Cr6PtSi (Pm-3, no. 200) / r2SCAN meta-GGA / mass per unit volume 8.17 g cm⁻³ / energy relative to competing phases 79 meV per atom / cohesive energy of the solid 4.03 eV per atom / DOS(EF) 0.63 per eV per atom
KNbS2 (P63/mmc) / r2SCAN meta-GGA / energy change ΔE on giving off solid S 2.46 eV per atom / first-stage gravimetric sulfur release capacity 24.5 %
Gd3Mg4Ag2 (P-6, no. 174) / GGA-PBE / site magnetic moment (max.) 7.10 μB / net magnetization 1.17 T / magnitude of the spin polarization at the Fermi level 14 % / energy of the lowest non-ferromagnetic order relative to the ferromagnetic state 5 meV per magnetic atom
WOCl2 (P4_2/mcm, no. 132) / r2SCAN+U+rVV10 (remark: the magnetic order is undecided) / magnetic moment per atom 0.50 μB/atom
CsCd2AlTe4 (C222_1, no. 20) / r2SCAN meta-GGA / E_form -0.75 eV per atom
Rb2MnCl5 (Cmc2_1, no. 36), double counting: following, kelvin: 600 / PBEsol+DMFT at 600 K / relative spectral weight of the magnetic ions at the poorer edge of that gap 45 %
CaH(BH4) (P3m1, no. 156) / r2SCAN meta-GGA / mass per unit volume 1.51 g cm⁻³ / energy relative to competing phases 44 meV per atom / cohesive energy of the solid 3.27 eV per atom
NaMg2PBr2 (P-3m1) / G0W0 with the Wannier-Mott model (from r2SCAN) (remark: with the binding by the Wannier-Mott model) / calculated optical band gap (G0W0-BSE) 3.89 eV
SrGdPt8B2 (P6/mmm, no. 191) / r2SCAN meta-GGA / mean atomic volume 16.4 Å^3/atom
HgP2N4 (I-4, no. 82) / r2SCAN+rVV10 / calculated bandgap 2.64 eV
AgCo2CrSe4 (C2/m) / r2SCAN meta-GGA / mean atomic volume 22.2 Å^3/atom
TiFe6Zn2Ga4 (Immm, no. 71) / r2SCAN meta-GGA / mean atomic volume 13.6 Å^3/atom
BaPb2(PF6)F5 (Cmmm, no. 65) / HSE06 hybrid DFT / calculated bandgap 6.48 eV
Mn2MoF7 (C2/m, no. 12) / the learned potential PET-OMATPES, at its own relaxed structure and not DFT's / volume V from ML-potential-only geometry optimization 15.55 Å^3/atom / MLIP formation energy of the MLIP-relaxed structure -2.730 eV per atom / ML-predicted energy above hull at the ML-relaxed geometry 63 meV per atom
Ba2TbSbO6 (Fm-3m) / HSE06 hybrid DFT (remark: 4f moments left out) / magnetic moment per atom 0.00 μB/atom
Li2CuGe (F-43m, no. 216) / r2SCAN meta-GGA / E_form -0.33 eV per atom
CuB6S3 (R-3, no. 148) / GGA-PBE / calculated smallest direct gap 0.72 eV
Pb3OF4 (C2, no. 5) / GGA-PBE / mean atomic volume 20.7 Å^3/atom
FeZrOF5 (Pm, no. 6) / r2SCAN+U / mean atomic volume 14.1 Å^3/atom
CsYS2 (P6_3/mmc, no. 194) / r2SCAN+rVV10 / mean atomic volume 28.6 Å^3/atom
TlBa2RuO6 (C2/m, no. 12) / r2SCAN meta-GGA / mean atomic volume 14.5 Å^3/atom
YAg3Cl6 (R3) / r2SCAN+rVV10 / E_form -1.46 eV per atom
ThCr2Si2-type HoIr2Si2 / r2SCAN meta-GGA (remark: 4f moments left out) / magnetic moment per atom 0.00 μB/atom
KAu (Fm-3m, no. 225) / r2SCAN+rVV10 / bulk modulus B 15 GPa / shear modulus μ 6 GPa / Young's modulus of elasticity 15 GPa
NiFe(CN2)2 (P-6m2) / r2SCAN+rVV10 / E_form 0.00 eV per atom
La2Re4AlSi3C2 (P4mm, no. 99) / r2SCAN meta-GGA / calculated bandgap 0.00 eV
Nd2TiO5 (Pnma, no. 62) / r2SCAN meta-GGA / E_form -3.63 eV per atom
MgMnNiGa (F-43m, no. 216) / GGA-PBE / mass per unit volume 6.09 g cm⁻³ / energy relative to competing phases 169 meV per atom / cohesive energy of the solid 3.28 eV per atom / DOS(EF) 0.62 per eV per atom
Li2MnSiO4 (Pm, no. 6) / r2SCAN+U / magnetic moment per atom 0.00 μB/atom
RhO(OH) (P2_12_12_1, no. 19) / r2SCAN+rVV10 / mean atomic volume 8.1 Å^3/atom
MnTaO4 (I4_1md, no. 109) / r2SCAN meta-GGA / magnetic moment per atom 0.67 μB/atom
Sr2FeTcO6 (C2/m, no. 12) / r2SCAN meta-GGA / E_form -2.33 eV per atom